{"formula": "RbKPtS2", "sg": "Imm2", "xc": "r2SCAN + SOC", "valence-band spin-splitting energy [meV]": 0.00, "conduction-band spin splitting [meV]": 5}
{"formula": "ZrS2", "sg": "R-3m", "xc": "r2SCAN + SOC", "valence-band spin-splitting energy [meV]": 0.00, "spin-splitting parameter α of the valence band [eV Å]": 0.00, "conduction-band spin splitting [meV]": 0.00, "spin-splitting parameter α of the conduction band [eV Å]": 0.00}
{"formula": "Tl2Y2ZrSe6", "sg": "C2/m", "xc": "r2SCAN + SOC", "valence-band spin-splitting energy [meV]": 0.00, "spin-splitting parameter α of the valence band [eV Å]": 0.00, "conduction-band spin splitting [meV]": 0.00, "spin-splitting parameter α of the conduction band [eV Å]": 0.00}
{"formula": "RbLu2CuSeS3", "sg": "Cmcm", "xc": "r2SCAN + SOC", "valence-band spin-splitting energy [meV]": 0.00, "spin-splitting parameter α of the valence band [eV Å]": 0.00, "conduction-band spin splitting [meV]": 0.00, "spin-splitting parameter α of the conduction band [eV Å]": 0.00}
{"formula": "NaLi3Ti2O6", "sg": "C2/m", "xc": "r2SCAN + SOC", "valence-band spin-splitting energy [meV]": 0.00, "spin-splitting parameter α of the valence band [eV Å]": 0.00, "conduction-band spin splitting [meV]": 0.00, "spin-splitting parameter α of the conduction band [eV Å]": 0.00}
{"formula": "C8H18Cl4Si2", "sg": "P-1", "xc": "r2SCAN + SOC", "valence-band spin-splitting energy [meV]": 0.00, "spin-splitting parameter α of the valence band [eV Å]": 0.00, "conduction-band spin splitting [meV]": 0.00, "spin-splitting parameter α of the conduction band [eV Å]": 0.00}
{"formula": "Cs2HgBr3Cl", "sg": "Immm", "xc": "r2SCAN + SOC", "valence-band spin-splitting energy [meV]": 0.00, "spin-splitting parameter α of the valence band [eV Å]": 0.00, "conduction-band spin splitting [meV]": 0.00, "spin-splitting parameter α of the conduction band [eV Å]": 0.00}
{"formula": "Tl2CO3", "sg": "C2/m", "xc": "r2SCAN + SOC", "valence-band spin-splitting energy [meV]": 0.00, "spin-splitting parameter α of the valence band [eV Å]": 0.00, "conduction-band spin splitting [meV]": 0.00, "spin-splitting parameter α of the conduction band [eV Å]": 0.00}
{"formula": "C16H6AuCuF10N2", "sg": "P1", "xc": "r2SCAN + SOC", "valence-band spin-splitting energy [meV]": 0.00, "conduction-band spin splitting [meV]": 0.00}
{"formula": "C6H10N2O4", "sg": "Ibam", "xc": "r2SCAN + SOC", "valence-band spin-splitting energy [meV]": 0.00, "spin-splitting parameter α of the valence band [eV Å]": 0.00, "conduction-band spin splitting [meV]": 0.00, "spin-splitting parameter α of the conduction band [eV Å]": 0.00}
{"formula": "ScOF", "sg": "Pmmn", "xc": "r2SCAN + SOC", "valence-band spin-splitting energy [meV]": 0.00, "spin-splitting parameter α of the valence band [eV Å]": 0.00, "conduction-band spin splitting [meV]": 0.00, "spin-splitting parameter α of the conduction band [eV Å]": 0.00}
{"formula": "RbMgCd3Sb3", "sg": "Pmm2", "xc": "r2SCAN + SOC", "valence-band spin-splitting energy [meV]": 10, "spin-splitting parameter α of the valence band [eV Å]": 0.40, "conduction-band spin splitting [meV]": 0.00, "spin-splitting parameter α of the conduction band [eV Å]": 0.21}
{"formula": "Ag2TeF6", "sg": "P4_2/mnm", "xc": "r2SCAN + SOC", "valence-band spin-splitting energy [meV]": 0.00, "spin-splitting parameter α of the valence band [eV Å]": 0.00, "conduction-band spin splitting [meV]": 0.00, "spin-splitting parameter α of the conduction band [eV Å]": 0.00}
{"formula": "cotunnite-type PbBr2", "sg": "Pnma", "xc": "r2SCAN + SOC", "valence-band spin-splitting energy [meV]": 0.00, "spin-splitting parameter α of the valence band [eV Å]": 0.00, "conduction-band spin splitting [meV]": 0.00, "spin-splitting parameter α of the conduction band [eV Å]": 0.00}
{"formula": "C15H11NO3S", "sg": "P-1", "xc": "r2SCAN + SOC", "valence-band spin-splitting energy [meV]": 0.00, "spin-splitting parameter α of the valence band [eV Å]": 0.00, "conduction-band spin splitting [meV]": 0.00, "spin-splitting parameter α of the conduction band [eV Å]": 0.00}
{"formula": "K3ScMo3O12", "sg": "Pca21", "xc": "r2SCAN + SOC", "valence-band spin-splitting energy [meV]": 0.00, "conduction-band spin splitting [meV]": 2}
{"formula": "SrLaSe2F", "sg": "P4/nmm", "xc": "r2SCAN + SOC", "valence-band spin-splitting energy [meV]": 0.00, "spin-splitting parameter α of the valence band [eV Å]": 0.00, "conduction-band spin splitting [meV]": 0.00, "spin-splitting parameter α of the conduction band [eV Å]": 0.00}
{"formula": "RbPbInCl6", "sg": "P-31c", "xc": "r2SCAN + SOC", "valence-band spin-splitting energy [meV]": 0.00, "spin-splitting parameter α of the valence band [eV Å]": 0.00, "conduction-band spin splitting [meV]": 0.00, "spin-splitting parameter α of the conduction band [eV Å]": 0.00}
{"formula": "Na8PbO6", "sg": "R-3", "xc": "r2SCAN + SOC", "valence-band spin-splitting energy [meV]": 0.00, "spin-splitting parameter α of the valence band [eV Å]": 0.00, "conduction-band spin splitting [meV]": 0.00, "spin-splitting parameter α of the conduction band [eV Å]": 0.00}
{"formula": "C20H5F5", "sg": "P-1", "xc": "r2SCAN + SOC", "valence-band spin-splitting energy [meV]": 0.00, "spin-splitting parameter α of the valence band [eV Å]": 0.00, "conduction-band spin splitting [meV]": 0.00, "spin-splitting parameter α of the conduction band [eV Å]": 0.00}
{"formula": "Rb3SeF7", "sg": "P4/mbm", "xc": "r2SCAN + SOC", "valence-band spin-splitting energy [meV]": 0.00, "spin-splitting parameter α of the valence band [eV Å]": 0.00, "conduction-band spin splitting [meV]": 0.00, "spin-splitting parameter α of the conduction band [eV Å]": 0.00}
{"formula": "Zr2Br3Cl3", "sg": "Pm", "xc": "r2SCAN + SOC", "valence-band spin-splitting energy [meV]": 0.00, "conduction-band spin splitting [meV]": 0.00}
{"formula": "La3AsO3", "sg": "R-3", "xc": "r2SCAN + SOC", "valence-band spin-splitting energy [meV]": 0.00, "spin-splitting parameter α of the valence band [eV Å]": 0.00, "conduction-band spin splitting [meV]": 0.00, "spin-splitting parameter α of the conduction band [eV Å]": 0.00}
{"formula": "C15H15AsMoO3Si", "sg": "P-1", "xc": "r2SCAN + SOC", "valence-band spin-splitting energy [meV]": 0.00, "spin-splitting parameter α of the valence band [eV Å]": 0.00, "conduction-band spin splitting [meV]": 0.00, "spin-splitting parameter α of the conduction band [eV Å]": 0.00}